DFT results

When gaseous V(O)Me (name: methyloxovanadium) is calculated with ωB97M-V//ωB97X-D3(BJ), the V 4s contribution to the orbital occupied by the extra electron at the optimized anion geometry is 44 %, the V 3d contribution to the orbital occupied by the extra electron at the optimized anion geometry is 29 %, the O 2p contribution to the orbital occupied by the extra electron at the optimized anion geometry is 6 %, the excess-electron orbital weight outside the occupied free-atom shells (relaxed anion) is 18 % and the root-mean-square orbital radius r_rms of the excess electron (relaxed anion) is 2.0 Å.
When gaseous V(O)H (name: hydridooxovanadium) is calculated with ωB97M-V//ωB97X-D3(BJ), the V 4s contribution to the orbital occupied by the extra electron at the optimized anion geometry is 42 %, the V 3d contribution to the orbital occupied by the extra electron at the optimized anion geometry is 27 %, the O 2p contribution to the orbital occupied by the extra electron at the optimized anion geometry is 7 %, the H 1s contribution to the orbital occupied by the extra electron at the optimized anion geometry is 4 %, the excess-electron orbital weight outside the occupied free-atom shells (relaxed anion) is 19 % and the root-mean-square orbital radius r_rms of the excess electron (relaxed anion) is 1.9 Å.